Simulation summary

Within r²SCAN+rVV10, rhombohedral YOCl (absolute temperature 300 K) is found to have a Λ_median of heat-carrying phonons of 48 nm, a median group velocity of heat-carrying phonons of 3.0 km/s and a median heat-carrier lifetime of 14 ps. Within r²SCAN, X1-La₂SiO₅ (absolute temperature 300 K) is found to have a Λ_median of heat-carrying phonons of 33 nm, a median group velocity of heat-carrying phonons of 2.9 km/s and a median heat-carrier lifetime of 8.5 ps. tetragonal CaLi₂SiO₄ (I4̄2m) (absolute temperature 300 K) was studied in r²SCAN, where its Λ_median of heat-carrying phonons equals 21 nm, its median group velocity of heat-carrying phonons equals 4.4 km/s and its median heat-carrier lifetime equals 4.0 ps. hexagonal Nb₃Te₄ (P6₃/m) (absolute temperature 300 K) was studied in r²SCAN+rVV10, where its Λ_median of heat-carrying phonons equals 37 nm, its median group velocity of heat-carrying phonons equals 2.0 km/s and its median heat-carrier lifetime equals 19 ps. Within r²SCAN+U, FeTaO4 (Pbcn) (at 300 K) is found to have a Λ_median of heat-carrying phonons of 30 nm, a median group velocity of heat-carrying phonons of 2.9 km/s and a median heat-carrier lifetime of 10 ps. hexagonal In₂Pt₃ (P6₃/mmc) (absolute temperature 600 K) was studied in r²SCAN, where its Λ_median of heat-carrying phonons equals 11 nm, its median group velocity of heat-carrying phonons equals 1.8 km/s and its median heat-carrier lifetime equals 5.8 ps. Within r²SCAN+U, orthorhombic GaFeCaO₄ (Cmcm) (absolute temperature 600 K) is found to have a Λ_median of heat-carrying phonons of 16 nm, a median group velocity of heat-carrying phonons of 3.4 km/s and a median heat-carrier lifetime of 4.1 ps. Within r²SCAN, tetragonal Sn₂ZnCdCu₄S₈ (P4̄2m) (absolute temperature 300 K) is found to have a Λ_median of heat-carrying phonons of 180 nm, a median group velocity of heat-carrying phonons of 2.3 km/s and a median heat-carrier lifetime of 66 ps. Within r²SCAN, hexagonal AlCaAsO (P6₃mc) (absolute temperature 300 K) is found to have a Λ_median of heat-carrying phonons of 34 nm, a median group velocity of heat-carrying phonons of 3.0 km/s and a median heat-carrier lifetime of 11 ps. tetragonal Sc₂Ba₃O₅Se (P4/mmm) (absolute temperature 300 K) was studied in r²SCAN, where its Λ_median of heat-carrying phonons equals 8.6 nm, its median group velocity of heat-carrying phonons equals 2.5 km/s and its median heat-carrier lifetime equals 5.7 ps. Within r²SCAN+U, monoclinic TaZr₂MnO₈ (C2/m) (absolute temperature 600 K) is found to have a Λ_median of heat-carrying phonons of 5.7 nm, a median group velocity of heat-carrying phonons of 3.2 km/s and a median heat-carrier lifetime of 1.8 ps. rhombohedral AlGaSb₂ (R3m) (absolute temperature 300 K) was studied in r²SCAN+rVV10, where its Λ_median of heat-carrying phonons equals 850 nm, its median group velocity of heat-carrying phonons equals 2.4 km/s and its median heat-carrier lifetime equals 340 ps.